Crystal	System	Theory	Length of the Si–Si bond to the leaving group [Å]	Magnitude of the imaginary vibrational frequency [cm⁻¹]	Interatomic distance r(Si-O) for the developing bond [Å]	Attack angle relative to the bond to the leaving group [deg]
the second transition state in the aqueous oxidation of the Si-Si bond of SiH(NH2)2-SiH3 (a cluster model of silicon-rich nitride) by peracetic acid	3 further explicit waters, etchant at 1 mol/L, multistep oxidation; at this point: 2 Si-O bonds form, Si-Si breaks and O-O breaks	B3LYP-D4/C-PCM	2.456	476	2.867	99